DFT results

MS-PBEl run on scandium aluminum nitride ScAl4N5 (I-4m2) finished: mean electron effective mass = 0.48 m_e
PBEsol run on yttrium scandium indium nitride Y2ScInN4 (Pmmm) finished: mean electron effective mass = 0.21 m_e
r2SCAN+D4 run on calcium zinc oxide CaZn2O3 (P63mc) finished: mean electron effective mass = 0.27 m_e
r2SCAN+SOC run on Ga5N2PAs2 (Cm) finished: mean electron effective mass = 0.07 m_e
HSE06 run on barium calcium lead selenide Ba2CaPbSe4 (P2/m) (remark: doubtful) finished: mean electron effective mass = 0.44 m_e
SCAN+rVV10 run on SrCd2H6 (P-31m) finished: mean electron effective mass = 0.52 m_e
r2SCAN run on Li2ZnIn2Se4S (Cm) finished: mean electron effective mass = 0.21 m_e
r2SCAN run on scandium gallium aluminum nitride Sc2Ga3AlN6 (Cmmm) finished: mean electron effective mass = 0.27 m_e
PBEsol run on Cs4Rb2OTe2 (C2/m) finished: mean electron effective mass = 0.28 m_e
optB86b-vdW run on cadmium tin oxide CdSnO3 (R-3c) finished: mean electron effective mass = 0.16 m_e
OFR2 run on magnesium bismuth oxide MgBi4O8 (P-1) finished: mean electron effective mass = 0.63 m_e
PBEsol run on lithium potassium rubidium fluoride LiK2Rb2F5 (C2/m) finished: mean electron effective mass = 0.55 m_e
optPBE-vdW run on Mg4Al3GaAs4O4 (P1) finished: mean electron effective mass = 0.17 m_e
MS0 run on HgSnS (P3m1) (remark: doubtful: the gap is so narrow that the bands may be inverted) finished: mean electron effective mass = 0.25 m_e
LDA run on Ba2TaNO3 (Cmcm) (remark: doubtful) finished: mean electron effective mass = 0.27 m_e
r2SCAN run on Al5PAsSb3 (Imm2) finished: mean electron effective mass = 0.41 m_e